DFT results

amorphous InGaZnO$_{4}$, O atom (bonded to 1 In and 3 Zn; 3.72 Å from the defect) at interstitial H (charge -1; as a hydroxyl; nearest metals Zn at 2.3 Å, Zn at 2.5 Å, Ga at 2.6 Å, Zn at 2.6 Å and Ga at 2.7 Å) by DFT (r2SCAN) (remark: not checked against measurements; a learned potential made the glass; metals trap two of the electrons, and in HSE06 such forms are almost never as stable as charge +1; without the cell's charged background, about 0.2 eV higher per unit of positive charge; with the core hole its sign may differ) → ΔE$_{B}$(O 1s, initial state) with respect to the pristine-film O average -0.04 eV, initial-state O 1s core-level binding energy shift relative to the same atom in the defect-free structure -0.24 eV